| compound | space group | functional | formation energy [eV per atom] |
|---|---|---|---|
| barium magnesium sulfide BaMgS₂ | Cmcm, No. 63 | r²SCAN | -2.05 |